DFT results

Compound & Space group & System & Theory & Maximum host-atom displacement [angstrom] \\
\hline
tetragonal SnTi$_{2}$ & I4/mmm, No. 139 & neutral interstitial oxygen atom, 27-atom supercell & r2SCAN & 0.142 \\
rhombohedral Fe$_{9}$Nb$_{2}$Zr & R$\bar{3}$m, No. 166 & neutral interstitial nitrogen atom, 36-atom supercell & PBEsol & 0.280 \\